First-principles data

bare (001) surface of tetragonal β-Mo2N-type W2N, bis(ethylcyclopentadienyl)ruthenium adsorbed on a full inhibitor layer of (dimethylamino)trimethylsilane (bound by SiMe3(NMe2) → SiC5H14N* + ½ H2; 2.0 per nm²), less one molecule per cell,, 1.46 nm² cell, gas at 10 Pa | transition-state theory on rev-vdW-DF2//r2SCAN+rVV10 (remark: not checked against measurements; its electronic state is in doubt; the slab has a lower form; with estimated vibrations) | log10 θeq of the intact molecule at 250 °C, neglecting reactions -5.9
TiN(111) with 1 ML of O in the next N positions and H on 1/3 of the O, holding the O-MoOF3* left by O-H* + MoOF4 → O-MoOF3* + HF, H2 adsorbed, 0.93 nm² cell, gas at 10 Pa | transition-state theory on r2SCAN+rVV10 (remark: not checked against measurements) | log10 θeq of the intact molecule at 250 °C, neglecting reactions -6.8
pristine Cu(111), bis(hexafluoroacetylacetonato)copper adsorbed on a full inhibitor layer of aniline (bound by aniline → C6H6N* + ½ H2; 5.4 per nm²), 1.48 nm² cell, gas at 10 Pa | transition-state theory on r2SCAN+rVV10 (remark: not checked against measurements; crowded by its periodic images; with estimated vibrations) | log10 θeq of the intact molecule at 250 °C, neglecting reactions -5.9
amorphous HfO2 with 6.7 OH per nm², tris(cyclopentadienyl)lanthanum adsorbed on a full inhibitor layer of aniline (bound by aniline + OH* → C6H6N* + H2O; 4.2 per nm²), less one molecule per cell,, 1.19 nm² cell, gas at 10 Pa | transition-state theory on HSE06-D3(BJ)//r2SCAN+rVV10 (remark: not checked against measurements; one patch of a glass that a learned potential made; with estimated vibrations) | log10 θeq of the intact molecule at 250 °C, neglecting reactions -5.1